When a neutral In-site vacancy (site 3 of 3) in monoclinic In₃GaS₄Te₂ (space group Cm) (30-site supercell, all Δμ = 0 relative to the elemental phases) is calculated with AM05 (remark: doubtful: it includes the strain energy of another functional's geometry), the defect formation energy is 1.77 eV.